Computed values

formula	symmetry	system	functional	remark	result
clean TiN(100)	-	reaction MoCl5 → MoCl4* + Cl* at a full inhibitor layer of 1,2,4-triazole (bound by triazole → C2H2N3* + ½ H2; 5.6 per nm²), less one molecule per cell,, in-plane cell area 1.78 nm²	r²SCAN+rVV10	not checked against measurements	energy change of reaction from isolated reactants to adsorbed products -2.91 eV
Si(111) with one H on each top Si atom	-	etch step (*Si)3SiH + H2O(g) → (*Si)3Si(OH) + H2(g) (H2O replacing H), 1.15 nm² slab cell	r²SCAN+rVV10	-	r(Si–O) for the newly formed bond, product 1.66 Å
alpha-quartz SiO2	P3221	interstitial H next to interstitial H, charge 0	r²SCAN	-	average partial charge from Bader analysis of 2 oxygen atoms 4.6 Å away from the defect center -1.62 e; average partial charge from Bader analysis of 2 silicon atoms 5.8 Å away from the defect center 3.23 e
*SiH3N(C(CH3)(NCH3))(CH3) → *SiH2N(C(CH3)(NCH3))(CH3) + *H over Ir(111)	-	-	harmonic transition-state theory on rev-vdW-DF2	this method missed its lab check on barriers; it probably has a faster way to split; no saddle, as the path falls straight to the products; a reactant or product has no intact minimum; further bonds break past the saddle	log10 of the backward rate constant in site⁻¹ s⁻¹ at 300 °C and unit coverages 11.8
β-trisilicon tetranitride	-	yttrium replacing silicon, charge 0, spin 1/2, about Cs symmetry, nucleus: N with 3 Si at 1.71 to 1.74 Å, 2.71 Å from the atom with the most spin, mean of 2 alike	HSE	-	¹⁴N Fermi contact hyperfine constant 0.87 MHz; axial part b of the ¹⁴N hyperfine interaction (A∥ = a_iso + 2b) 1.77 MHz; quadrupolar coupling constant CQ for nitrogen-14 -2.24 MHz; quadrupole asymmetry parameter 0.18; net unpaired spin inside the atomic Voronoi polyhedron 0.027 electrons; s-orbital spin population in the atom's PAW sphere 0.001 electrons
indium(III) antimonide	F-43m	substitutional Zr on the In site at the (111) intrinsic stacking fault, charge state +1	r²SCAN (VASP)	not checked against measurements; uncertain by about 0.005 eV from the potential step across the fault	dopant segregation energy at the site closest to the fault plane, taken from the side of the polar fault with the lower dopant energy, negative values meaning segregation is favored -0.113 eV
bare Mo(110) slab	-	tetraisopropoxohafnium adsorbed, in-plane cell area 1.54 nm²	transition-state theory on rev-vdW-DF2//r²SCAN+rVV10	this method missed its lab check on desorption	activation energy for molecular desorption from the Arrhenius equation at 250 °C 3.18 eV; log10[k_des,mol (s⁻¹)] at 150 °C -15.3; log10[k_des,mol (s⁻¹)] at 250 °C -8.0; log10[k_des,mol (s⁻¹)] at 350 °C -3.1; log10[k_des,mol (s⁻¹)] at 450 °C 0.4
hydroxylated monoclinic ZrO2 (-111) surface with a bridging OH density of 4.5 nm⁻²	-	reaction Ru(PhEt)(Et-chd) → Ru(PhEt)* + Et-chd (Ru(PhEt)(Et-chd) = (1-ethyl-1,4-cyclohexadiene)(ethylbenzene)ruthenium), in-plane cell area 1.33 nm², pressure of the gas 10 Pa	transition-state theory on optB88-vdW//r²SCAN+rVV10	r2SCAN+rVV10 missed its lab check on sticking probabilities; a lower path may exist; a structure isn't fully relaxed; with estimated vibrations	Arrhenius Ea of the reaction from the adsorbed state at 250 °C 2.16 eV; common logarithm of the forward reaction rate coefficient (per second, from the adsorbed state) at 250 °C -7.9; base-10 logarithm of the reverse rate coefficient in s⁻¹ at 250 °C -1.2; log10 of the reaction probability at 250 °C -15.8